Computed values

Formula & Space group & System & Functional & Remark & Be Bader charge [e] & Closest Be-Mo contact [Å] & Expansion perpendicular to the sheet [Å] \\
\hline
Mo (molybdenum) & Im$\bar{3}$m & decohesion at a (100) layer of beryllium atoms substituting for molybdenum, beryllium sheet concentration 2.52/nm², equivalent to 1 in every 4 primitive planar cells, neutral supercell, to be split at an interlayer distance of 1.58 Å, Be in the still intact crystal & r2SCAN & r2SCAN probably overstates the clean faces' magnetism & 0.72 & 2.723 & -0.07 \\